Relaxed structures from a DFT study of interstitial F next to interstitial O in SiGe (F-43m); an ordered alloy

They can include metastable forms, forms that only their symmetry keeps from distorting, and reference structures, such as a clean host or a free molecule. Many lattices were held, and may come from another functional. Learned potentials proposed many of the starting structures, and made any amorphous part.

A supercell with the defect (1 F, 32 Ge, 1 O and 32 Si atoms, charge +1), relaxed in r2SCAN:
66
Lattice="-0.0001 0 -11.0936 11.0935 0 0.0001 0 -11.0935 0" pbc="T T T"
Ge 2.786 -8.339 -11.077
Ge 8.315 -8.319 -11.086
Ge 11.085 -5.539 -11.075
Ge 5.559 -5.697 -10.952
Ge 2.61 -2.751 -10.926
Si 1.381 -9.719 -9.714
Si 6.931 -9.715 -9.704
Si 9.695 -6.933 -9.707
Si 6.926 -4.164 -9.709
Si 4.164 -1.389 -9.707
Si 9.7 -1.389 -9.708
Si 4.145 -7.019 -9.613
Si 1.295 -4.188 -9.596
Ge 5.566 -8.364 -8.275
Ge 11.081 -8.334 -8.336
Ge 2.756 -5.576 -8.288
Ge 8.31 -5.536 -8.337
Ge 5.542 -2.783 -8.321
Ge 11.043 -2.755 -8.263
Ge 2.786 -0.005 -8.338
Ge 8.32 -0.005 -8.32
Si 4.16 -9.742 -6.948
Si 9.704 -9.709 -6.937
Si 1.356 -6.96 -6.931
Si 6.941 -6.924 -6.941
Si 4.151 -4.168 -6.942
Si 9.65 -4.156 -6.939
Si 1.396 -1.375 -6.94
Si 6.926 -1.391 -6.941
Ge 0.014 -11.088 -5.558
Ge 5.552 -11.092 -5.556
Ge 2.753 -8.392 -5.596
Ge 8.322 -8.313 -5.557
Ge 5.526 -5.56 -5.562
Ge 11.014 -5.568 -5.601
Ge 2.757 -2.796 -5.566
Ge 8.311 -2.759 -5.532
Si 4.161 -7.033 -4.256
Si 1.271 -4.156 -4.267
Si 6.938 -9.69 -4.177
Si 9.698 -6.942 -4.151
Si 6.958 -4.227 -4.172
Si 4.115 -1.365 -4.198
Si 9.732 -1.371 -4.172
Si 1.39 -9.72 -4.15
Ge 2.621 -5.686 -3.064
Ge 5.931 -2.402 -3.083
Ge 8.473 -10.942 -2.824
Ge 0.069 -8.261 -2.764
Ge 5.539 -8.33 -2.781
Ge 11.085 -2.783 -2.781
Ge 8.331 -5.564 -2.733
Ge 2.777 -0.006 -2.747
O 3.84 -4.431 -2.493
Si 4.168 -9.708 -1.385
Si 9.789 -9.618 -1.369
Si 6.913 -6.951 -1.38
Si 9.713 -4.156 -1.38
Si 1.376 -1.407 -1.389
Si 7.147 -1.187 -1.418
Si 1.442 -6.885 -1.349
F 5.267 -2.979 -1.146
Si 4.128 -4.178 -0.931
Ge 8.321 -2.768 -0.016
Ge 0 -0.007 -0.005
Ge 5.566 -0.001 -0.022

A supercell with the defect (1 F, 32 Ge, 1 O and 32 Si atoms, charge +1), relaxed in HSE06:
66
Lattice="-0.0001 0 -11.0936 11.0935 0 0.0001 0 -11.0935 0" pbc="T T T"
Ge 2.785 -8.337 -11.079
Ge 8.315 -8.32 -11.087
Ge 11.085 -5.54 -11.078
Ge 5.565 -5.7 -10.942
Ge 2.611 -2.75 -10.925
Si 1.38 -9.717 -9.715
Si 6.93 -9.714 -9.705
Si 9.695 -6.933 -9.709
Si 6.929 -4.163 -9.705
Si 4.163 -1.387 -9.707
Si 9.699 -1.388 -9.708
Si 4.143 -7.021 -9.612
Si 1.295 -4.188 -9.598
Ge 5.565 -8.366 -8.273
Ge 11.082 -8.332 -8.336
Ge 2.758 -5.575 -8.289
Ge 8.313 -5.537 -8.336
Ge 5.543 -2.782 -8.321
Ge 11.044 -2.755 -8.263
Ge 2.784 -0.005 -8.338
Ge 8.32 -0.004 -8.32
Si 4.159 -9.744 -6.948
Si 9.703 -9.708 -6.938
Si 1.357 -6.958 -6.932
Si 6.94 -6.924 -6.943
Si 4.151 -4.166 -6.943
Si 9.653 -4.157 -6.939
Si 1.395 -1.375 -6.941
Si 6.926 -1.389 -6.941
Ge 0.012 -11.089 -5.558
Ge 5.552 -11.092 -5.555
Ge 2.753 -8.392 -5.598
Ge 8.321 -8.313 -5.557
Ge 5.525 -5.56 -5.564
Ge 11.016 -5.568 -5.6
Ge 2.757 -2.796 -5.567
Ge 8.313 -2.76 -5.535
Si 4.16 -7.033 -4.258
Si 1.274 -4.156 -4.265
Si 1.387 -9.718 -4.152
Si 6.937 -9.69 -4.176
Si 9.697 -6.94 -4.152
Si 6.96 -4.227 -4.177
Si 4.111 -1.362 -4.2
Si 9.73 -1.372 -4.173
Ge 2.627 -5.683 -3.06
Ge 5.932 -2.399 -3.086
Ge 8.471 -10.943 -2.823
Ge 0.067 -8.261 -2.765
Ge 5.539 -8.329 -2.781
Ge 11.085 -2.782 -2.782
Ge 8.331 -5.562 -2.733
Ge 2.775 -0.003 -2.748
O 3.842 -4.452 -2.474
Si 4.167 -9.706 -1.386
Si 9.788 -9.618 -1.37
Si 1.439 -6.886 -1.353
Si 6.913 -6.95 -1.381
Si 9.712 -4.154 -1.381
Si 1.375 -1.405 -1.389
Si 7.144 -1.187 -1.416
F 5.276 -2.986 -1.157
Si 4.135 -4.178 -0.92
Ge 8.322 -2.769 -0.015
Ge 5.564 0 -0.021
Ge 11.092 -0.007 -0.004

A supercell with the defect (1 F, 32 Ge, 1 O and 32 Si atoms, charge +1), relaxed in PBEsol:
66
Lattice="-0.0001 0 -11.0936 11.0935 0 0.0001 0 -11.0935 0" pbc="T T T"
Ge 2.785 -8.342 -11.075
Ge 8.314 -8.323 -11.082
Ge 11.085 -5.539 -11.072
Ge 5.556 -5.709 -10.959
Ge 2.597 -2.753 -10.925
Si 1.376 -9.72 -9.715
Si 6.928 -9.719 -9.704
Si 9.694 -6.934 -9.706
Si 6.918 -4.168 -9.715
Si 4.162 -1.393 -9.712
Si 9.696 -1.391 -9.71
Si 4.144 -7.026 -9.61
Si 1.288 -4.191 -9.586
Ge 5.569 -8.368 -8.27
Ge 11.082 -8.333 -8.335
Ge 2.762 -5.576 -8.289
Ge 8.308 -5.534 -8.342
Ge 5.541 -2.784 -8.324
Ge 11.038 -2.748 -8.256
Ge 2.786 -0.006 -8.342
Ge 8.32 -0.006 -8.319
Si 4.16 -9.746 -6.947
Si 9.704 -9.709 -6.937
Si 1.359 -6.959 -6.932
Si 6.944 -6.924 -6.944
Si 4.152 -4.166 -6.942
Si 9.644 -4.153 -6.937
Si 1.397 -1.371 -6.94
Si 6.925 -1.393 -6.942
Ge 0.012 -11.088 -5.556
Ge 2.751 -8.394 -5.597
Ge 8.32 -8.315 -5.555
Ge 5.526 -5.564 -5.565
Ge 11.01 -5.572 -5.605
Ge 2.753 -2.797 -5.569
Ge 5.55 -0.006 -5.554
Ge 8.301 -2.761 -5.523
Si 4.165 -7.037 -4.257
Si 1.263 -4.153 -4.271
Si 6.934 -9.696 -4.179
Si 6.957 -4.243 -4.166
Si 4.109 -1.37 -4.2
Si 9.729 -1.372 -4.172
Si 1.388 -9.718 -4.147
Si 9.701 -6.947 -4.149
Ge 2.636 -5.668 -3.069
Ge 5.93 -2.409 -3.09
Ge 8.479 -10.935 -2.826
Ge 5.542 -8.333 -2.781
Ge 0.086 -8.246 -2.758
Ge 11.082 -2.781 -2.78
Ge 8.34 -5.569 -2.728
Ge 2.777 -0.003 -2.749
O 3.868 -4.392 -2.532
Si 4.169 -9.708 -1.384
Si 9.796 -9.607 -1.367
Si 6.917 -6.957 -1.382
Si 9.714 -4.154 -1.377
Si 1.374 -1.403 -1.392
Si 7.149 -1.188 -1.419
Si 1.463 -6.866 -1.342
F 5.273 -2.961 -1.11
Si 4.121 -4.183 -0.94
Ge 8.316 -2.772 -0.015
Ge 5.565 -0.006 -0.023
Ge 11.089 -0.009 -0.006

A supercell with the defect (1 F, 32 Ge, 1 O and 32 Si atoms, charge +1), relaxed in RPBE:
66
Lattice="-0.0001 0 -11.0936 11.0935 0 0.0001 0 -11.0935 0" pbc="T T T"
Ge 2.784 -8.343 -11.075
Ge 8.313 -8.323 -11.084
Ge 11.083 -5.539 -11.073
Ge 5.554 -5.716 -10.954
Ge 2.594 -2.755 -10.926
Si 1.375 -9.721 -9.715
Si 6.929 -9.718 -9.704
Si 9.693 -6.935 -9.707
Si 6.919 -4.17 -9.715
Si 4.159 -1.393 -9.713
Si 9.697 -1.391 -9.709
Si 4.141 -7.031 -9.606
Si 1.286 -4.192 -9.586
Ge 5.57 -8.37 -8.267
Ge 11.08 -8.333 -8.335
Ge 2.76 -5.577 -8.288
Ge 8.308 -5.535 -8.342
Ge 5.54 -2.784 -8.325
Ge 11.038 -2.748 -8.256
Ge 2.784 -0.006 -8.343
Ge 8.32 -0.006 -8.319
Si 4.159 -9.748 -6.948
Si 9.703 -9.709 -6.936
Si 1.357 -6.96 -6.931
Si 6.944 -6.924 -6.942
Si 4.152 -4.166 -6.943
Si 9.644 -4.154 -6.94
Si 1.397 -1.371 -6.939
Si 6.924 -1.394 -6.943
Ge 0.012 -11.087 -5.555
Ge 2.749 -8.397 -5.599
Ge 8.32 -8.314 -5.554
Ge 5.525 -5.563 -5.566
Ge 11.007 -5.572 -5.605
Ge 2.754 -2.797 -5.569
Ge 5.55 -0.005 -5.556
Ge 8.304 -2.761 -5.529
Si 4.165 -7.04 -4.26
Si 1.261 -4.152 -4.272
Si 6.933 -9.695 -4.179
Si 6.959 -4.24 -4.171
Si 4.108 -1.368 -4.2
Si 9.729 -1.373 -4.174
Si 1.387 -9.718 -4.146
Si 9.699 -6.945 -4.147
Ge 2.63 -5.675 -3.073
Ge 5.941 -2.397 -3.1
Ge 8.482 -10.931 -2.828
Ge 5.54 -8.333 -2.781
Ge 0.086 -8.244 -2.758
Ge 11.081 -2.781 -2.781
Ge 8.335 -5.566 -2.728
Ge 2.777 -0.004 -2.747
O 3.879 -4.387 -2.539
Si 4.169 -9.708 -1.384
Si 9.798 -9.606 -1.366
Si 6.915 -6.957 -1.382
Si 9.713 -4.154 -1.378
Si 1.374 -1.405 -1.392
Si 7.154 -1.182 -1.417
Si 1.462 -6.865 -1.339
F 5.287 -2.967 -1.082
Si 4.12 -4.187 -0.941
Ge 8.318 -2.771 -0.014
Ge 5.565 -0.004 -0.021
Ge 11.089 -0.009 -0.006
